Simulation summary

orthorhombic HfGeO4 (Cmmm), (100) surface plane, 13.2 Å slab
functional: HSE06@PBE
ionization potential: 9.15 eV